Computed values

w-aluminium nitride, defect pair of Zr incorporated on the Al sublattice and O incorporated on the N sublattice, charge -1, spin 1/2, about Cs symmetry | PBEsol on HSE06 geometries | net spin on all the Al atoms: 0.29 electrons | net spin on all the N atoms: 0.24 electrons | net spin on all the O atoms: 0.01 electrons | net spin on all the Zr atoms: 0.46 electrons
α-aluminum(III) oxide (#167), defect pair of F incorporated on the O sublattice and F incorporated on the O sublattice, charge +1, spin 1/2, about C2 symmetry | hybrid DFT (HSE06) (remark: this charge is never the stable one) | net spin on all the Al atoms: 0.50 electrons | net spin on all the F atoms: 0.25 electrons | net spin on all the O atoms: 0.25 electrons